First-principles data

At the DFT (PBE) level, the lithium strontium niobium oxide Li2SrNb2O7 in I4/mmm (+2% biaxial strain in the (001) plane, other dimensions held) shows a hole effective mass (harmonic mean over directions) of 1.822 m_0, an E_strain of 11.26 meV per atom and an average in-plane stress (σxx + σyy)/2 (tensile > 0) of 7.086 GPa.
At the DFT (PBE) level, ZnCuRh4O8 in F-43m shows an atomic volume of 11.4 Å3/atom.
At the r2SCAN+rVV10 level, the lead zinc selenide PbZnSe2 in P-6m2 shows an atomic volume of 30.7 Å3/atom.
According to DFT (r2SCAN), Al2ScInN4 in P2/m (remark: doubtful) has an average electron effective mass of 0.59 m_0.
According to DFT (PBEsol), the strontium niobium titanium oxide Sr2NbTiO6 in P4/mmm (-2% uniaxial strain along [001]) has a mean density of states in a window of roughly ±0.2 eV centred on EF of 0.192 states/eV per atom, an E_strain of 5.618 meV per atom and a uniaxial tensile stress (negative in compression) of -7.118 GPa.
At the DFT (LDA) level, Sn in Pm-3m shows a mean density of states in a window of roughly ±0.2 eV centred on EF of 0.551 states/eV per atom.
At the DFT (PBEsol) level, the cesium sodium copper oxide Cs2NaCuO2 in C2/m shows a shear modulus (VRH average) of 4.70 GPa, a modulus of elasticity (Hill average) of 12.33 GPa, a Poisson's ratio from the Hill-averaged bulk and shear moduli of 0.312, a longitudinal sound velocity vl (polycrystalline) of 2.186 km s⁻¹ and a transverse wave speed cT in a polycrystalline solid of 1.143 km s⁻¹.
At the DFT (PBEsol) level, yavapaiite-type BaGeP2O8 (-3% uniaxial strain along [100], other dimensions held) shows an E_strain of 5.107 meV per atom and a uniaxial tensile stress (negative in compression) of -3.744 GPa.